ordered LaNi₂Sb₀.₅As₁.₅ (#115), lead atom occupying an antimony lattice site, 1 of 4 replaced by GGA-PBEsol -> substitution energy E_sub 1.13 eV
Ba₂Ag₃Sn₅ (#21), lanthanum atom occupying a barium lattice site, 1 of 6 replaced by WC (remark: doubtful: it includes the strain energy of another functional's geometry) -> substitution energy E_sub 0.73 eV